According to DFT-PBE, Ga3AlIn2N6 in Cm, No. 8 has an average distance from Al to its 4 nearest neighbors of 1.938 Å and an average distance from Ga to its 4 nearest neighbors of 1.985 Å.
According to DFT-PBE, Zr substituting for Hf (site 1 of 2) in Hf3Ti2N5 in R-3m (16.7% Zr) has a density of states within about 0.4 eV of the Fermi energy of 0.378 states/eV per atom.
According to DFT-PBEsol, antimony on a lattice site in a sheet of phosphorus (x_Sb = 12.5%) (remark: doubtful) has a VBM depth below vacuum of 5.9 eV.
According to SevenNet-l3i5 (machine-learned potential), TiY3O6 in R3, No. 146 has a transverse sound velocity v_t of the polycrystalline aggregate of 2.975 km s⁻¹ and a Debye temperature derived from elastic moduli of 415.4 K.
At the DFT (LDA) level, ordered K1.5Na0.5Ga3 in I4mm, No. 107 shows a hole conductivity effective mass (directional harmonic mean) of 0.535 mₑ and an ω_max(Γ) of the simulation cell of 296.8 cm⁻¹.
According to DFT (r2SCAN), the (001) surface of anatase HfO2 in I41/amd (7.8 Å film) (remark: doubtful: it includes the strain energy of another functional's geometry) has a surface energy of 1.5 J m⁻².
At the PBE+D3(BJ) level, a two-dimensional structure of ordered Hf0.4Zr0.6S2 in C2/m, No. 12 (2-layer stack) shows a CBM depth below vacuum of 5.3 eV.
According to DFT (LDA), a two-dimensional structure of SnVSe4 in P2/m, No. 10 (2-layer stack) has a work function φ of 5.6 eV.